At the DFT-r2SCAN level, GdAu2O4 (C2/c, No. 15) shows an average QTAIM charge of Gd of 2.23 e, an average QTAIM charge of Au of 0.97 e and an average QTAIM charge of O of -1.04 e.

According to DFT-r2SCAN, Na3AuS2 (R-3c) has an average QTAIM charge of Na of 0.85 e, an average QTAIM charge of Au of -0.22 e and an average QTAIM charge of S of -1.16 e.

At the DFT-r2SCAN level, CrTi3Te6 (R-3, No. 148) shows an average QTAIM charge of Cr of 0.95 e, an average QTAIM charge of Ti of 1.44 e and an average QTAIM charge of Te of -0.88 e.

At the DFT-r2SCAN level, Co2FeRhSe6 (R3, No. 146) shows an average QTAIM charge of Co of 0.59 e, an average QTAIM charge of Fe of 0.78 e, an average QTAIM charge of Rh of 0.32 e and an average QTAIM charge of Se of -0.38 e.

At the r2SCAN+rVV10 level, Sr2ZnBi2 (Ibam, No. 72) shows an average QTAIM charge of Sr of 1.40 e, an average QTAIM charge of Zn of 0.06 e and an average QTAIM charge of Bi of -1.43 e.

According to DFT-r2SCAN, La6RhIr2Au (R3, No. 146) has an average QTAIM charge of La of 1.27 e, an average QTAIM charge of Rh of -1.88 e, an average QTAIM charge of Ir of -2.06 e and an average QTAIM charge of Au of -1.64 e.

According to r2SCAN+U, Li4NiRuO6 (C2, No. 5) has an average QTAIM charge of Li of 0.90 e, an average QTAIM charge of Ni of 1.41 e, an average QTAIM charge of Ru of 2.10 e and an average QTAIM charge of O of -1.19 e.

At the DFT-r2SCAN level, CaMg2ZnF8 (Cmmm, No. 65) shows an average QTAIM charge of Ca of 1.68 e, an average QTAIM charge of Mg of 1.80 e, an average QTAIM charge of Zn of 1.53 e and an average QTAIM charge of F of -0.85 e.

At the r2SCAN+rVV10 level, SnF2 (C2/m, No. 12) shows an average QTAIM charge of Sn of 1.61 e and an average QTAIM charge of F of -0.80 e.

At the r2SCAN+rVV10 level, Pd3VTe4 (P-43m) shows an average QTAIM charge of Pd of -0.29 e, an average QTAIM charge of V of 1.16 e and an average QTAIM charge of Te of -0.07 e.

According to DFT-r2SCAN, Ba3Ag2In (Cmmm, No. 65) has an average QTAIM charge of Ba of 1.13 e, an average QTAIM charge of Ag of -1.07 e and an average QTAIM charge of In of -1.25 e.

At the DFT-r2SCAN level, Na5LaW4O16 (I4_1/a, No. 88) shows an average QTAIM charge of Na of 0.90 e, an average QTAIM charge of La of 2.29 e, an average QTAIM charge of W of 2.95 e and an average QTAIM charge of O of -1.16 e.

According to DFT-r2SCAN, MnInTiSe3 (P2_1/m, No. 11) has an average QTAIM charge of Mn of 0.99 e, an average QTAIM charge of In of 0.68 e, an average QTAIM charge of Ti of 1.59 e and an average QTAIM charge of Se of -1.08 e.

At the r2SCAN+rVV10 level, AuSe3 (Pnma, No. 62) shows an average QTAIM charge of Au of 0.14 e and an average QTAIM charge of Se of -0.05 e.

According to DFT-r2SCAN, Zn2GaSn (I-42d, No. 122) has an average QTAIM charge of Zn of 0.06 e, an average QTAIM charge of Ga of -0.06 e and an average QTAIM charge of Sn of -0.07 e.

According to DFT-r2SCAN, AcMg2VN4 (Pmn2_1, No. 31) has an average QTAIM charge of Mg of 1.69 e, an average QTAIM charge of Ac of 2.03 e, an average QTAIM charge of V of 1.95 e and an average QTAIM charge of N of -1.84 e.

According to DFT-r2SCAN, Ti5CrRu6 (Immm, No. 71) has an average QTAIM charge of Ti of 1.45 e, an average QTAIM charge of Cr of 0.76 e and an average QTAIM charge of Ru of -1.34 e.

At the DFT-r2SCAN level, KSc(SeO3)2 (Pnma, No. 62) shows an average QTAIM charge of K of 0.88 e, an average QTAIM charge of Sc of 2.18 e, an average QTAIM charge of Se of 2.08 e and an average QTAIM charge of O of -1.20 e.

At the r2SCAN+U level, ScTiO3 (R-3) shows an average QTAIM charge of Sc of 2.07 e, an average QTAIM charge of Ti of 2.07 e and an average QTAIM charge of O of -1.38 e.

According to DFT-r2SCAN, orthorhombic Y3Ge5 has an average QTAIM charge of Y of 1.63 e and an average QTAIM charge of Ge of -0.98 e.

According to r2SCAN+rVV10, Rb3Tl3CaCl8 (R-3m, No. 166) has an average QTAIM charge of Rb of 0.86 e, an average QTAIM charge of Tl of 0.74 e, an average QTAIM charge of Ca of 1.60 e and an average QTAIM charge of Cl of -0.80 e.

At the DFT-r2SCAN level, Mg2ZrPd8 (C2/m) shows an average QTAIM charge of Mg of 1.59 e, an average QTAIM charge of Zr of 1.83 e and an average QTAIM charge of Pd of -0.63 e.

At the r2SCAN+U level, Na2Ce2Br7 (Imm2, No. 44) shows an average QTAIM charge of Na of 0.90 e, an average QTAIM charge of Ce of 1.80 e and an average QTAIM charge of Br of -0.77 e.

According to DFT-r2SCAN, Sc2Ni6C (P4/mmm, No. 123) has an average QTAIM charge of Sc of 1.55 e, an average QTAIM charge of Ni of -0.33 e and an average QTAIM charge of C of -1.10 e.